DFT results

Within SevenNet-0 (machine-learned potential), trigonal ordered Ge$_{0.25}$Si$_{0.75}$ [P3m1] ((10-10)-plane biaxial strain: -2%) is found to have a lowest Γ-point phonon frequency excluding acoustic modes (imaginary reported as negative) of 109.3 cm⁻¹.
Within DFT (PBE), ZrHfO4 [P-4m2] (+3.6% uniaxial strain along [110], other dimensions held) is found to have a lowest Γ-point phonon frequency excluding acoustic modes (imaginary reported as negative) of -65.67 cm⁻¹ and a relative permittivity ε$_{r}$ (electronic contribution, averaged over directions) of 5.283.
rhombohedral Cl$_{4}$CsIn [R-3m] was studied in DFT (PBEsol), where its density equals 3.650 g/cc, its average distance from each atom to its closest neighbor equals 2.735 Å, its length of lattice vector a equals 4.992 Å, its c equals 24.64 Å and its In-site bond length averaged over the 8 nearest neighbours equals 2.789 Å.
rhombohedral BiPd [R-3m] was studied in MACE-MPA-0 (machine-learned potential), where its total energy with respect to the Cmc21 structure equals 158.5 meV/atom.
Within HSE06@PBE, cubic CaZrO3 [Pm-3m] (started as Pm-3m) is found to have a calculated bandgap energy of 5.20 eV.
trigonal Pt$_{3}$Se$_{5}$Te [P31m] (+3% strain applied along the [11-20] axis) was studied in r2SCAN+rVV10, where its D(E) averaged from about 0.2 eV below to about 0.2 eV above E$_{F}$ equals 0.246 states/eV per atom.
Within DFT (PBE), half-Heusler HfPtGe [F-43m] (remark: doubtful) is found to have an electron effective mass m* of 0.26 mₑ.
Within SevenNet-l3i5 (machine-learned potential), trigonal K$_{3}$OS$_{2}$ [P3] ((0001)-plane biaxial strain: -1.6%) is found to have a cell volume per atom of 26.6 Å^3/atom.